Simulation summary

1. In2Al5As6Sb (R3m): MACE-MPA-0+D3(BJ) (machine-learned potential) polycrystalline shear modulus in the Voigt-Reuss-Hill approximation 26.29 GPa, Hill-averaged Young's modulus 70.34 GPa, single-crystal elastic constant C11 115.0 GPa, single-crystal elastic constant C12 52.43 GPa, single-crystal elastic constant C13 47.51 GPa, single-crystal elastic constant C33 126.8 GPa
2. ScInN2 (I41/amd): PET-MAD-S 1.6 (machine-learned potential) polycrystalline shear modulus in the Voigt-Reuss-Hill approximation 119.1 GPa, Hill-averaged Young's modulus 296.6 GPa, single-crystal elastic constant C11 326.1 GPa, single-crystal elastic constant C12 124.0 GPa, single-crystal elastic constant C13 135.6 GPa, single-crystal elastic constant C33 307.3 GPa
3. Zr6Al3CN2 (C2/m): PET-OMAD-S (machine-learned potential) polycrystalline shear modulus in the Voigt-Reuss-Hill approximation 75.54 GPa, Hill-averaged Young's modulus 188.4 GPa, Poisson's ratio (Voigt–Reuss–Hill average) 0.247, polycrystalline longitudinal elastic wave velocity v_l 6.308 km/s, transverse elastic wave velocity in the polycrystal 3.654 km/s, θ_D from the mean sound velocity 475.8 K
4. Sc3CoAl3SiGe (P-6): MACE-MPA-0 (machine-learned potential) polycrystalline shear modulus in the Voigt-Reuss-Hill approximation 70.79 GPa, Hill-averaged Young's modulus 174.8 GPa, maximum phonon frequency at Γ (simulation cell) 336.3 cm⁻¹, alloy formation enthalpy from the P-62m parent compounds Sc3CoAl3Ge2 and Sc3CoAl3Si2 1.323 meV atom⁻¹, Poisson's ratio (Voigt–Reuss–Hill average) 0.235, polycrystalline longitudinal elastic wave velocity v_l 6.997 km/s
5. CaAl2SnO6 (R3): MACE-MPA-0 (machine-learned potential) polycrystalline shear modulus in the Voigt-Reuss-Hill approximation 84.02 GPa, Hill-averaged Young's modulus 214.0 GPa, single-crystal elastic constant C11 325.4 GPa, single-crystal elastic constant C12 139.2 GPa, single-crystal elastic constant C13 68.77 GPa, single-crystal elastic constant C33 246.0 GPa
6. B2AsP (P-4m2): PBEsol polycrystalline shear modulus in the Voigt-Reuss-Hill approximation 143.8 GPa, Hill-averaged Young's modulus 329.4 GPa, maximum phonon frequency at Γ (simulation cell) 766.7 cm⁻¹, alloy formation enthalpy from the F-43m parent compounds BP and BAs 15.06 meV atom⁻¹, Poisson's ratio (Voigt–Reuss–Hill average) 0.145, polycrystalline longitudinal elastic wave velocity v_l 9.065 km/s
7. HfNiAs (P63/mmc): PET-OMat-S (machine-learned potential) polycrystalline shear modulus in the Voigt-Reuss-Hill approximation 71.09 GPa, Hill-averaged Young's modulus 185.8 GPa, single-crystal elastic constant C11 281.2 GPa, single-crystal elastic constant C12 165.4 GPa, single-crystal elastic constant C13 92.40 GPa, single-crystal elastic constant C33 214.6 GPa
8. InAsS4 (I-4): PET-MAD-S 1.6+D3(BJ) (machine-learned potential) polycrystalline shear modulus in the Voigt-Reuss-Hill approximation 12.27 GPa, Hill-averaged Young's modulus 31.35 GPa, single-crystal elastic constant C11 36.89 GPa, single-crystal elastic constant C12 8.81 GPa, single-crystal elastic constant C13 22.71 GPa, single-crystal elastic constant C33 35.45 GPa